First-principles data

With LAK on r2SCAN geometries, we obtain for an O atom (bonded to 1 In, 2 Ga and 1 Zn; 2.70 Å from the defect) at an O vacancy holding one H (charge +1; as H on metal; the missing O was bonded to 3 In; nearest metals In at 1.9 Å, In at 2.2 Å, In at 2.3 Å, Ga at 2.9 Å and Ga at 3.5 Å) in InGaZnO₄ (amorphous, quench rate = 3 K/ps) (remark: such values missed their lab check; a learned potential made the glass) a ¹⁷O quadrupolar coupling constant C_Q of 4.67 MHz.